Simulation summary

Li3SrMnN3 (#148) by DFT (r2SCAN) → root-mean-square displacement of lithium along the c axis at 298 K 0.098 Å, u_rms,⊥c(Li, 298 K) 0.106 Å, root-mean-square displacement of strontium along the c axis at 298 K 0.083 Å, u_rms,⊥c(Sr, 298 K) 0.080 Å, root-mean-square displacement of manganese along the c axis at 298 K 0.067 Å, u_rms,⊥c(Mn, 298 K) 0.060 Å
ErAgW2O8 (#12) by DFT (r2SCAN) → avg. on-site spring constant k of Ag 44 N/m, avg. on-site spring constant k of Er 200 N/m, avg. on-site spring constant k of W 797 N/m, avg. on-site spring constant k of O 259 N/m
Hf3BN2 (#71) by DFT (r2SCAN) → √⟨u_a²⟩ of Hf at 298 K 0.052 Å, rms displacement of Hf along the b axis at 298 K 0.051 Å, root-mean-square displacement of hafnium along the c axis at 298 K 0.051 Å, √⟨u_a²⟩ of B at 298 K 0.059 Å, rms displacement of B along the b axis at 298 K 0.058 Å, root-mean-square displacement of boron along the c axis at 298 K 0.058 Å
NaSr3TaO6 (#167), free holes by r2SCAN+SOC → maximum S²σ/τ at 300 K 13 ×10¹⁰ W/(m K² s), maximum S²σ/τ at 600 K 17 ×10¹⁰ W/(m K² s), maximum S²σ/τ at 900 K 17 ×10¹⁰ W/(m K² s)
K3ZnH5 (I4/mcm), holes by r2SCAN+SOC → maximum S²σ/τ at 300 K 6.3 ×10¹⁰ W/(m K² s), maximum S²σ/τ at 600 K 11 ×10¹⁰ W/(m K² s), maximum S²σ/τ at 900 K 12 ×10¹⁰ W/(m K² s)
W2N (ditungsten nitride) (#194), T/K = 300 by DFT (r2SCAN) → cubic anharmonic force as a percentage of the harmonic force at classical thermal displacements 12, percentage contribution of four-phonon processes to the scattering of heat-carrying phonons 9, off-diagonal contribution to lattice thermal conductivity in percent 0.00
Cu2ZnGeTe4 (#82), free holes by HSE06+SOC → maximum S²σ/τ at 300 K 4.6 ×10¹⁰ W/(m K² s), maximum S²σ/τ at 600 K 15 ×10¹⁰ W/(m K² s), maximum S²σ/τ at 900 K 32 ×10¹⁰ W/(m K² s)
Mg2InPN4 (Pmn21) by DFT (r2SCAN) → Fröhlich polaron constant α of conduction electrons 0.742, binding energy of the electron polaron 64 meV, electron effective mass including polaronic renormalisation 0.34 m_e, effective longitudinal optical phonon frequency 85 meV
HfSn(PO4)2 (#12), electrons as charge carriers by HSE06+SOC → maximum S²σ/τ at 300 K 18 ×10¹⁰ W/(m K² s), maximum S²σ/τ at 600 K 25 ×10¹⁰ W/(m K² s), maximum S²σ/τ at 900 K 26 ×10¹⁰ W/(m K² s)
Pr3NbO7 (Cmcm) by DFT (r2SCAN) (remark: has imaginary modes; without LO-TO splitting) → maximum zone-center phonon frequency (no LO-TO splitting) 823 1/cm
CaPdF4 (#140), T/K = 600 by DFT (r2SCAN) → frequency ω at which the normalized cumulative κ_L of 100 nm grains reaches 50% 74 1/cm, frequency ω at which the normalized cumulative κ_L of 100 nm grains reaches 90% 210 1/cm
BaSi2O5 (Pnma) by DFT (r2SCAN) (remark: without LO-TO splitting) → maximum zone-center phonon frequency (no LO-TO splitting) 1175 1/cm
CaCr2Se4 (#10) by r2SCAN and HSE06 → clamped-ion dielectric permittivity ε(∞) 7.98, ε_ion 4.97, refractive index (RI) 2.83, birefringence magnitude 0.590, below-bandgap Fresnel reflectance 0.228, α_e 26.8 Å³ per formula unit
Ga(SO4)F (#15), free holes by HSE06+SOC → S at carrier concentration 1e+18 cm⁻³ and T = 300 K 620 μV K⁻¹, S at carrier concentration 1e+19 cm⁻³ and T = 300 K 422 μV K⁻¹, S at carrier concentration 1e+20 cm⁻³ and T = 300 K 231 μV K⁻¹, S at carrier concentration 1e+21 cm⁻³ and T = 300 K 86 μV K⁻¹
CdI2-type silicon disulfide, T/K = 600 by r2SCAN+rVV10 → frequency ω at which the normalized cumulative κ_L of 100 nm grains reaches 50% 155 1/cm, frequency ω at which the normalized cumulative κ_L of 100 nm grains reaches 90% 307 1/cm
Ba2MnTiO6 (#166) by r2SCAN+U → Ba root mean square displacement (1D RMSD) at 0 K 0.035 Å, Mn root mean square displacement (1D RMSD) at 0 K 0.035 Å, Ti root mean square displacement (1D RMSD) at 0 K 0.038 Å, O root mean square displacement (1D RMSD) at 0 K 0.056 Å
Mg2Ga2S5 (#164), electrons as charge carriers by r2SCAN+SOC → S at carrier concentration 1e+18 cm⁻³ and T = 900 K -494 μV K⁻¹, S at carrier concentration 1e+19 cm⁻³ and T = 900 K -303 μV K⁻¹, S at carrier concentration 1e+20 cm⁻³ and T = 900 K -160 μV K⁻¹
Zn2TiO4 (zinc orthotitanate) (#74) by DFT (r2SCAN) → distance to the convex hull 31 meV atom⁻¹, crystal binding energy relative to isolated atoms 5.05 eV atom⁻¹, ρ_calc 5.34 g/cc [expt.: Zn2TiO4 (spinel, Fd-3m): density = 5.32 g/cm³ (X-ray density)]
K3VS4 (potassium tetrathiovanadate(V)) (#62) by r2SCAN+rVV10 → average vibrational frequency of the potassium atoms 111 1/cm, average vibrational frequency of the vanadium atoms 318 1/cm, average vibrational frequency of the sulfur atoms 210 1/cm
half-Heusler ScPtSb by DFT (r2SCAN) (remark: signs depend on the cell's orientation) → piezoelectric strain constant d14 1.5 pC/N
Ca3TeS2 (P-3m1), at 600 K by r2SCAN+rVV10 → frequency ω at which the normalized cumulative κ_L of 100 nm grains reaches 50% 89 1/cm, frequency ω at which the normalized cumulative κ_L of 100 nm grains reaches 90% 186 1/cm
Nb2Co2GaBi (#122) by DFT (r2SCAN) → average vibrational frequency of the niobium atoms 188 1/cm, average vibrational frequency of the cobalt atoms 232 1/cm, average vibrational frequency of the gallium atoms 180 1/cm, average vibrational frequency of the bismuth atoms 125 1/cm
AlPO4 (aluminium phosphate) (#82), electrons as charge carriers by r2SCAN+SOC → maximum S²σ/τ at 300 K 3.1 ×10¹⁰ W/(m K² s), maximum S²σ/τ at 600 K 8.8 ×10¹⁰ W/(m K² s), maximum S²σ/τ at 900 K 16 ×10¹⁰ W/(m K² s)
SrO2 (C2/c) by DFT (r2SCAN) → frequency of the strongest Raman-active phonon 887 1/cm, area % of the strongest Raman peak 37, absolute Raman scattering efficiency of the strongest line 220 ×10⁻⁹ per cm per sr, spectrally integrated Raman efficiency (all bands) 590 ×10⁻⁹ per cm per sr, average electronic permittivity ε_el 3.09